Relaxed structures from a DFT study of F on O's site next to Mg on Hf's site in HfO2 (P21/c); on the O site with 3 Hf at a mean 2.08 Å

They can include metastable forms, forms that only their symmetry keeps from distorting, and reference structures, such as a clean host or a free molecule. Many lattices were held, and may come from another functional. Learned potentials proposed many of the starting structures, and made any amorphous part.

A supercell with the defect (1 F, 47 Hf, 1 Mg and 95 O atoms, net moment 1 μB), relaxed in HSE06:
144
Lattice="-4.2489 10.3633 -5.2169 4.2489 10.3633 5.2169 11.0918 -5.1816 -5.2374" pbc="T T T"
Mg 7.619 5.301 -8.846
O 6.114 6.525 -7.918
O 6.608 3.803 -7.705
O 6.67 9.029 -7.729
O 8.531 6.091 -7.09
O 8.499 11.241 -7.061
O 8.482 0.879 -7.043
O 3.353 6.041 -7.03
Hf 5.105 4.974 -6.772
Hf 5.101 10.135 -6.761
Hf 7.294 2.383 -6.323
Hf 7.315 7.515 -6.348
Hf 2.216 7.555 -6.319
O 9.027 3.482 -6.063
O 9.012 -1.703 -6.03
O 3.905 3.468 -6.008
O 3.913 8.643 -6.027
O -1.202 8.659 -5.986
O 9.017 8.659 -6.012
O 10.82 -3.844 -5.413
O 10.851 1.254 -5.357
O 5.742 1.26 -5.34
O 5.744 6.434 -5.326
O 10.86 6.434 -5.337
O 0.619 6.455 -5.328
O 0.616 11.624 -5.326
O 5.739 11.623 -5.347
O 10.864 11.603 -5.342
O 6.223 3.925 -5.101
O 1.115 9.11 -5.109
O 6.214 9.109 -5.114
O 8.057 1.724 -4.432
O 2.935 6.897 -4.426
O 8.063 6.873 -4.448
O -2.112 11.951 -4.45
O 2.926 12.082 -4.421
O 8.059 12.066 -4.442
Hf 9.765 2.81 -4.154
Hf -0.406 7.911 -4.177
Hf 9.79 -2.426 -4.138
Hf 4.659 2.803 -4.144
Hf 4.666 7.984 -4.145
Hf 9.752 7.992 -4.143
Hf -0.38 13.21 -4.129
Hf 4.654 13.169 -4.145
Hf 9.779 13.194 -4.144
Hf 6.898 0.211 -3.704
Hf 11.981 0.208 -3.71
Hf 1.782 5.389 -3.689
Hf 6.871 5.397 -3.7
Hf 12.001 5.393 -3.684
Hf 1.766 10.574 -3.689
Hf 6.876 10.583 -3.71
Hf 11.98 10.58 -3.706
Hf 6.872 15.759 -3.701
O 8.603 -0.88 -3.42
O 3.473 4.294 -3.391
O 8.589 4.305 -3.42
F -1.673 9.465 -3.439
O 3.464 9.477 -3.408
O 8.576 9.474 -3.404
O 3.473 14.679 -3.412
O 8.566 14.663 -3.418
O 5.317 1.327 -2.726
O 10.431 1.333 -2.746
O 0.211 6.503 -2.728
O 5.306 6.513 -2.723
O 10.421 6.515 -2.734
O 0.197 11.702 -2.719
O 5.303 11.691 -2.738
O 10.419 11.678 -2.739
O 5.3 16.881 -2.725
O 5.79 -1.337 -2.504
O 0.663 3.847 -2.505
O 5.781 3.843 -2.49
O 10.896 3.845 -2.509
O 0.58 9.033 -2.523
O 5.779 9.023 -2.5
O 10.899 9.03 -2.509
O 0.681 14.219 -2.496
O 5.775 14.203 -2.504
O 2.502 0.884 -1.755
O 7.627 0.868 -1.817
O 2.505 6.059 -1.811
O 7.621 6.061 -1.817
O 12.729 6.056 -1.819
O 2.496 11.226 -1.808
O 7.616 11.241 -1.821
O 2.502 16.435 -1.796
Hf 4.227 -0.216 -1.528
Hf -0.915 4.961 -1.519
Hf 4.214 4.961 -1.519
Hf 9.337 4.968 -1.538
Hf 4.223 10.146 -1.531
Hf -0.906 10.21 -1.477
Hf 9.335 10.152 -1.537
Hf -0.897 15.321 -1.511
Hf 4.215 15.332 -1.543
Hf 1.274 2.39 -1.121
Hf 6.456 2.367 -1.099
Hf 11.565 2.373 -1.094
Hf 1.317 7.56 -1.083
Hf 6.443 7.557 -1.089
Hf 11.559 7.558 -1.091
Hf 1.336 12.74 -1.073
Hf 6.452 12.742 -1.089
Hf 1.302 17.96 -1.055
O 3.035 3.467 -0.764
O 8.154 3.464 -0.809
O 13.247 3.482 -0.809
O 3.027 8.653 -0.799
O 8.149 8.658 -0.795
O 3.045 13.824 -0.811
O 4.879 6.441 -0.112
O 9.981 6.442 -0.123
O 4.879 11.624 -0.128
O 0.264 3.917 0.119
O 5.368 3.937 0.12
O 10.458 3.926 0.103
O 0.243 9.111 0.121
O 5.344 9.113 0.113
O 10.465 9.112 0.103
O 0.243 14.277 0.119
O 5.349 14.303 0.105
O 0.207 19.457 0.096
O 2.076 6.881 0.786
O 7.187 6.914 0.799
O 12.286 6.901 0.79
O 2.076 12.081 0.8
O 7.182 12.079 0.808
O 2.073 17.293 0.831
Hf 3.778 7.993 1.087
Hf 8.908 7.997 1.076
Hf 3.789 13.175 1.07
Hf 6.02 5.432 1.54
Hf 6.004 10.573 1.524
O 2.582 4.225 1.827
O 2.616 9.487 1.827
O 7.721 9.495 1.825
O 2.614 14.68 1.801
O 4.434 6.524 2.499
O 4.46 11.703 2.471
O 4.931 9.041 2.721
Hf 3.373 10.157 3.735
